DFT results

* uncovered (111) face of iridium, surface Ir atom (bonded to 9 Ir, and to C of the adsorbate; 0.1 Å above the adsorbate-free surface's top heavy atom; one of 2 alike) beside intact adsorbed CoCp2, surface coverage 0.98 nm⁻²: r2SCAN+rVV10 (remark: partly dissociated, with a bond stretched by over 18%; may be in another magnetic state) length of the shortest iridium–iridium bond 2.70 Å, largest bond length d(Ir–Ir) 2.79 Å, Ir–C bond length to the adsorbate 2.14 Å